MgTi₂VN₄ [R3̄m, No. 166]; GGA-PBEsol; computed energy gap: 0.00 eV
Mg₃Fe₉O₁₆ [I4̄2d, No. 122]; r2SCAN+U; total magnetic moment per atom: 1.29 μ_B/atom
SnMo2O6 [P21/c]; r2SCAN meta-GGA; total magnetic moment per atom: 0.00 μ_B/atom
TiTcO₄ [I4̄m2, No. 119]; r2SCAN+U; maximum local magnetic moment: 1.56 Bohr magnetons; magnetization: 0.00 T; ferromagnetic stabilization energy relative to the lowest competing magnetic order: -81 meV per magnetic atom
Hf₂SnO₆ [P2₁/c, No. 14]; r2SCAN+rVV10; volumetric mass density: 8.72 g/cm3; decomposition energy ΔE_d (compound minus competing phases): 39 meV per atom; cohesive energy: 6.96 eV per atom
KV3Si6O17 [C2/m]; r2SCAN+U+rVV10; maximum local magnetic moment: 1.55 Bohr magnetons; magnetization: 0.00 T; ferromagnetic stabilization energy relative to the lowest competing magnetic order: -12 meV per magnetic atom
Ca2NiMoO6 [P21/c]; r2SCAN+U; maximum local magnetic moment: 1.69 Bohr magnetons; magnetization: 0.00 T; ferromagnetic stabilization energy relative to the lowest competing magnetic order: -15 meV per magnetic atom
In₁₂P₁₀S₃ [R3, No. 146]; r2SCAN+rVV10; volume: 25.7 A^3/atom
Hf₃SiO₈ [I4̄2m, No. 121], (112)-oriented surface; r2SCAN meta-GGA; surface energy σ: 1.66 J/m^2
CuP [P2₁/c, No. 14], spin-restricted; r2SCAN+rVV10; ΔH_f: -0.02 eV per atom
Cs₃MnI₆ [P2₁/c, No. 14]; r2SCAN+U+rVV10; ΔH_f: -1.26 eV per atom
BaCu₂O₃ [P4₃2₁2, No. 96]; r2SCAN+U; computed energy gap: 1.56 eV
PtGa2SiS6 [P21/c]; r2SCAN+rVV10; ΔH_f: -0.68 eV per atom
Ni₃GaAl [C2/m, No. 12]; r2SCAN meta-GGA; volumetric mass density: 7.87 g/cm3; decomposition energy ΔE_d (compound minus competing phases): 21 meV per atom; cohesive energy: 4.54 eV per atom; DOS at E_F: 0.54 per eV per atom
LiFe₂O₂(BO₃) [Pbam, No. 55]; r2SCAN+U; maximum local magnetic moment: 3.95 Bohr magnetons; magnetization: 0.00 T; ferromagnetic stabilization energy relative to the lowest competing magnetic order: -107 meV per magnetic atom
Hf₅NbC₆ [C2/m, No. 12]; isotropic Eliashberg theory in r2SCAN; r2SCAN superconducting transition temperature from isotropic Eliashberg theory: 0.1 K
LiSbF₆ [R3̄, No. 148], (011̄2)-oriented surface; r2SCAN meta-GGA; surface energy σ: 0.16 J/m^2
HfTaOs4Al2 [P4/mmm], (103) surface; r2SCAN meta-GGA; surface energy σ: 3.17 J/m^2
LaCo4Ru [P-6m2]; r2SCAN meta-GGA; volumetric mass density: 8.51 g/cm3; decomposition energy ΔE_d (compound minus competing phases): 136 meV per atom; cohesive energy: 4.80 eV per atom; DOS at E_F: 1.02 per eV per atom
ReB2-type MnB₂; r2SCAN meta-GGA; maximum local magnetic moment: 0.60 Bohr magnetons; magnetization: 0.00 T; magnitude of the spin polarisation P at the Fermi energy: 0.00 %; ferromagnetic stabilization energy relative to the lowest competing magnetic order: -10.7 meV per magnetic atom; vs measured: MnB2 (AlB2 type, P6/mmm): saturation moment per atom 0.0833 μB (bulk magnetic measurements); MnB2 (P6/mmm): ordered moment 2.6 μB (for Mn, 77 K)
K₄Cr₄Te₇Se [P3m1, No. 156]; r2SCAN+rVV10 (remark: the magnetic order is undecided); total magnetic moment per atom: 0.00 μ_B/atom
cubic antiperovskite Rb₃AuO; r2SCAN meta-GGA; shear elastic modulus: 10 GPa; Young's modulus of elasticity: 26 GPa
Zr₂Nb₆Mn₉Be₂ [P6̄m2, No. 187], (101̄3)-oriented surface; r2SCAN meta-GGA; surface energy σ: 2.29 J/m^2
FeWBr₃Cl₃ [Cc, No. 9]; r2SCAN+U+rVV10; ΔH_f: -0.88 eV per atom